Calculations on an interstitial P atom (P_i) in greenockite (cadmium sulphide) with DD-RSH-CAM (remark: this charge state isn't settled) yield a distance from the P atom to its nearest neighbour, S (charge +3) of 2.14 Å, a distance from the P atom to its nearest neighbour, S (charge +1) of 2.10 Å, a distance from the P atom to its nearest neighbour, S (charge 0) of 2.07 Å and a distance from the P atom to its nearest neighbour, S (charge -1) of 2.12 Å.